{"formula": "monoclinic hafnia", "sg": "P21/c", "case": "pair made of a H interstitial and an Y dopant on a Hf site, charge +1, spin 1/2, about C1 symmetry, nucleus: O with 3 Hf at 2.04 to 2.16 Å, 2.71 Å from the atom with the most spin", "xc": "r²SCAN on HSE06 geometries", "remark": "in a test radical the isotropic part was over 25% off the all-electron value", "isotropic hyperfine interaction with the oxygen-17 nucleus [MHz]": -17.2, "¹⁷O dipolar hyperfine coupling T (A∥ = a_iso + 2T) [MHz]": -16.3}